Rh single atom on pristine GaS monolayer, free-standing / RPBE on r²SCAN+rVV10 geometries (remark: not checked against measurements; may not be converged) / through-plane migration barrier across the sheet from the deepest site: 2.39 eV
single Ir atom on freestanding monolayer 1H-MoTe₂ with an O_Te substitutional defect in the upper face / HSE06+rVV10 on r²SCAN+rVV10 geometries (remark: not checked against measurements; may not be converged) / through-plane migration barrier across the sheet from the deepest site: 1.91 eV
one Ti atom on free-standing pristine monolayer 1H-WSe₂, at 6% biaxial tension / r²SCAN+rVV10 (remark: not checked against measurements; may not be converged; the highest hop lies on one face, not in the crossing; assumes that the spin changes freely) / through-plane migration barrier across the sheet from the deepest site: 3.04 eV
one Ni atom on suspended single-layer 1T-TiS₂ with a closest-spaced pair of V_S, one per face / rev-vdW-DF2 on r²SCAN+rVV10 geometries (remark: not checked against measurements; the empty opening is metastable) / through-plane migration barrier across the sheet from the deepest site: 1.59 eV
single Co atom on freestanding InSe monolayer with one Se vacancy in the top Se layer / r²SCAN+rVV10 (remark: not checked against measurements) / through-plane migration barrier across the sheet from the deepest site: 1.96 eV
one Mo atom on suspended single-layer 1T-TiS₂ with a closest-spaced pair of V_S, one per face / rev-vdW-DF2 on r²SCAN+rVV10 geometries (remark: not checked against measurements; the empty opening is metastable; assumes that the spin changes freely; a lower state that displaces an atom of the sheet isn't counted) / through-plane migration barrier across the sheet from the deepest site: 1.58 eV
single Ta adatom on a free-standing pristine 1H-MoSe₂ monolayer / HSE06+rVV10 on r²SCAN+rVV10 geometries (remark: not checked against measurements; the top is a crossing of two electronic states; the highest hop lies on one face, not in the crossing; a lower state that displaces an atom of the sheet isn't counted) / through-plane migration barrier across the sheet from the deepest site: 2.88 eV
one V atom on suspended single-layer 1H-MoS₂ with two adjacent S2 double vacancies, each an empty column / RPBE on r²SCAN+rVV10 geometries (remark: not checked against measurements; assumes that the spin changes freely; leaving the opening costs more) / through-plane migration barrier across the sheet from the deepest site: 1.95 eV
Cr single atom on pristine GaSe monolayer, free-standing / HSE06+rVV10 on r²SCAN+rVV10 geometries (remark: not checked against measurements) / through-plane migration barrier across the sheet from the deepest site: 0.98 eV
one Au atom on suspended single-layer 1H-MoSe₂ with a vacancy cluster of one Mo plus three nearest-neighbour Se atoms, cut from the top face / RPBE on r²SCAN+rVV10 geometries (remark: not checked against measurements; leaving the opening costs more) / through-plane migration barrier across the sheet from the deepest site: 0.53 eV
isolated W atom on free-standing monolayer 1H-MoS₂ with one Nb-for-Mo substitution / r²SCAN+rVV10 (remark: not checked against measurements; the path crosses beside the opening; assumes that the spin changes freely; a lower state that displaces an atom of the sheet isn't counted) / through-plane migration barrier across the sheet from the deepest site: 2.67 eV
single Ni atom on freestanding graphene with a divacancy whose 4 edge carbons each bind a single H / HSE06+rVV10 on r²SCAN+rVV10 geometries (remark: not checked against measurements; leaving the opening costs more) / through-plane migration barrier across the sheet from the deepest site: 0.84 eV
one Ni atom on free-standing pristine monolayer GaS / HSE06+rVV10 on r²SCAN+rVV10 geometries (remark: not checked against measurements) / through-plane migration barrier across the sheet from the deepest site: 1.72 eV
one Al atom on free-standing monolayer 1H-WSe2 with a vacancy of one W and three of its Se neighbours (cut from the upper face) / RPBE on r²SCAN+rVV10 geometries (remark: not checked against measurements; leaving the opening costs more) / through-plane migration barrier across the sheet from the deepest site: 1.64 eV
single Y adatom on a free-standing pristine 1T-PtS₂ monolayer / rev-vdW-DF2 on r²SCAN+rVV10 geometries (remark: not checked against measurements) / through-plane migration barrier across the sheet from the deepest site: 2.82 eV
one W atom on free-standing pristine monolayer 1H-WSe₂, at 4% biaxial tension / HSE06+rVV10 on r²SCAN+rVV10 geometries (remark: not checked against measurements; the top is a crossing of two electronic states; assumes that the spin changes freely) / through-plane migration barrier across the sheet from the deepest site: 4.37 eV
Al adatom on free-standing single-layer 1H-MoS₂ with a 21.8° tilt boundary of 5- and 7-fold rings containing S-S bonds / RPBE on r²SCAN+rVV10 geometries (remark: not checked against measurements; the highest hop lies on one face, not in the crossing; leaving the opening costs more) / through-plane migration barrier across the sheet from the deepest site: 1.44 eV
single Ru atom on freestanding GaSe monolayer with one Se vacancy in the top Se layer / HSE06+rVV10 on r²SCAN+rVV10 geometries (remark: not checked against measurements; the highest hop lies on one face, not in the crossing; assumes that the spin changes freely; leaving the opening costs more) / through-plane migration barrier across the sheet from the deepest site: 5.22 eV
single Pt adatom on suspended graphene containing a divacancy with its 4 edge atoms alternately replaced by N and O / r²SCAN+rVV10 (remark: not checked against measurements; leaving the opening costs more) / through-plane migration barrier across the sheet from the deepest site: 1.26 eV
one W atom on free-standing pristine monolayer 1H-MoTe2 / RPBE on r²SCAN+rVV10 geometries (remark: not checked against measurements; assumes that the spin changes freely) / through-plane migration barrier across the sheet from the deepest site: 4.02 eV
one Ta atom on suspended single-layer 1T-TiS₂ with a closest-spaced pair of V_S, one per face / HSE06+rVV10 on r²SCAN+rVV10 geometries (remark: not checked against measurements; the empty opening is metastable; assumes that the spin changes freely; a lower state that displaces an atom of the sheet isn't counted) / through-plane migration barrier across the sheet from the deepest site: 1.78 eV
single Cr atom on freestanding monolayer 1H-MoTe₂ with an O_Te substitutional defect in the upper face / RPBE on r²SCAN+rVV10 geometries (remark: not checked against measurements; assumes that the spin changes freely) / through-plane migration barrier across the sheet from the deepest site: 1.48 eV
one Ru atom on free-standing monolayer 1H-WS2 with one W vacancy / RPBE on r²SCAN+rVV10 geometries (remark: not checked against measurements; leaving the opening costs more) / through-plane migration barrier across the sheet from the deepest site: 4.78 eV
single Ta adatom on a free-standing pristine 1H-MoS₂ monolayer / HSE06+rVV10 on r²SCAN+rVV10 geometries (remark: not checked against measurements; a lower state that displaces an atom of the sheet isn't counted) / through-plane migration barrier across the sheet from the deepest site: 1.96 eV
Y adatom on freestanding O-doped divacancy graphene with 4 O atoms substituted at the vacancy edge / RPBE on r²SCAN+rVV10 geometries (remark: not checked against measurements; leaving the opening costs more) / through-plane migration barrier across the sheet from the deepest site: 1.91 eV
single Mn adatom on a free-standing pristine 1T-PtSe₂ monolayer / r²SCAN+rVV10 (remark: not checked against measurements; may not be converged; assumes that the spin changes freely) / through-plane migration barrier across the sheet from the deepest site: 1.56 eV
single Hf adatom on a free-standing pristine 1H-MoS₂ monolayer / RPBE on r²SCAN+rVV10 geometries (remark: not checked against measurements; assumes that the spin changes freely; a lower state that displaces an atom of the sheet isn't counted) / through-plane migration barrier across the sheet from the deepest site: 2.85 eV
lone cobalt atom on a free-standing one-layer 1T-SnS₂ membrane with one missing S atom in the top face / rev-vdW-DF2 on r²SCAN+rVV10 geometries (remark: not checked against measurements) / through-plane migration barrier across the sheet from the deepest site: 2.50 eV
one Zr atom on free-standing pristine monolayer 1H-MoSe2 / HSE06+rVV10 on r²SCAN+rVV10 geometries (remark: not checked against measurements; assumes that the spin changes freely; a lower state that displaces an atom of the sheet isn't counted) / through-plane migration barrier across the sheet from the deepest site: 1.50 eV
lone gallium atom on a free-standing one-layer 1T-SnS₂ membrane with one missing S atom in the top face / rev-vdW-DF2 on r²SCAN+rVV10 geometries (remark: not checked against measurements) / through-plane migration barrier across the sheet from the deepest site: 1.97 eV
one Mn atom on free-standing monolayer 1H-MoTe2 with one Mo vacancy / r²SCAN+rVV10 (remark: not checked against measurements; leaving the opening costs more) / through-plane migration barrier across the sheet from the deepest site: 4.76 eV
single Ta atom on freestanding GaSe monolayer with one Se vacancy in the top Se layer / HSE06+rVV10 on r²SCAN+rVV10 geometries (remark: not checked against measurements; the atom pulls one of the sheet's from its place; leaving the opening costs more) / through-plane migration barrier across the sheet from the deepest site: 2.51 eV